Calculated properties

formula & system & theory & remark & resonant phonon-scattering frequency [THz] \\
\hline
3C-SiC & Ba-on-C substitution, charge +4 & r²SCAN + T-matrix & not checked against measurements; the defect's scattering is probably a little low; a weak resonance can come from the cell's size & 2.2 \\